First-principles data

At the vdW-DF-cx level, the (110) surface of CdZnS2 in I-42d (4.0 Å film) shows an electron affinity of 3.3 eV.
At the r2SCAN meta-GGA level, hexagonal CaYS$_{2}$(11$\bar{2}$0) surface in P6$_{3}$/mmc, #194 (7.7 Å thick film) shows a mean distance to the nearest neighbour of 2.683 Å, a distance between the film's outermost nuclei of 5.948 Å and a shortest distance between two atoms of 2.631 Å.
According to DFT (PBEsol), a Pd-for-Au substitution (next to 6 Al and 3 Sc) in hexagonal ScAuAl in P$\bar{6}$2c, #190 (1 in every 12 substituted) (remark: doubtful: the k-mesh, or the interpolation on it, may be too coarse) has a lattice constant a of 7.282 Å, a lattice constant c of 7.025 Å, a mean distance from the doped site to its 9 nearest neighbours of 2.675 Å and a change in volume per atom of -1.032 %.
At the HSEsol level, Ta substituting for Y in Y2NbIr3 in P63/mmc (1 in 12) shows a density of states within about 0.4 eV of the Fermi level of 0.530 states/eV per atom.